DFT results

Within LDA, a neutral missing S atom (VS) (next to 3 Zr) in ordered Hf0.5Zr0.5S0.5Se1.5 in P3m1 (48-site supercell, all Δμ = 0 relative to the elemental phases) (remark: doubtful: it includes the strain energy of another functional's geometry) is found to have an E_form of 4.28 eV.
A neutral missing Nb atom (VNb) in Nb2Cr3Si in P6_3/mmc (36-site supercell, all Δμ = 0 relative to the elemental phases) was studied in r2SCAN, where its E_form equals 4.91 eV.